DFT results

Crystal, Case, Functional, Remark, Shorter forming-or-breaking H-O distance at the TS [angstrom], Reacting H-O distance at the transition state (longer of two) [angstrom], Shorter forming-or-breaking Hf-O distance at the TS [angstrom], Reacting Hf-O distance at the transition state (longer of two) [angstrom]
amorphous HfO2 with 6.7 OH per nm², "reaction O-H* + Hf(OiPr)4 → O-Hf(OiPr)3* + iPrOH (Hf(OiPr)4 = tetraisopropoxohafnium) at a full inhibitor layer of (dimethylamino)trimethylsilane (bound by SiMe3(NMe2) + H* → SiC3H9* + C2H7N; 2.5 per nm²), 1.19 nm² cell", r2SCAN+rVV10, "a surface atom is drawn up, over an unknown barrier; one patch of a glass that a learned potential made", 1.16, 1.28, 2.15, 2.15